First-principles data

compound; symmetry; functional; remark; electronic thermal conductivity by Wiedemann Franz at 300 K [W/(m K)]; bulk over shear modulus; longitudinal sound speed [km/s]; transverse sound speed [km/s]; mean sound speed [km/s]; Debye temperature [K]; minimum lattice thermal conductivity [W/(m K)]
Sc2NiRu3; R-3m; r2SCAN meta-GGA; metallic, and in good metals electrons carry most of the heat; 20; 2.92; 5.89; 2.85; 3.21; 383; 1.0
TiZr2N; Immm; r2SCAN meta-GGA; metallic, and in good metals electrons carry most of the heat; 21; 1.90; 6.48; 3.60; 4.01; 465; 1.2